Task: estimate the DFT-PBEsol result for ZnAl4As4S [R3m, no. 160].
Answer: directional harmonic mean hole mass ⟨1/m_h*⟩⁻¹ 0.291 m0

Q: What does DFT-HSE06 give for ScInSe2O8 [P-3m1, no. 164] (remark: doubtful)?
A: The directional harmonic mean hole mass ⟨1/m_h*⟩⁻¹ is 3.869 m0.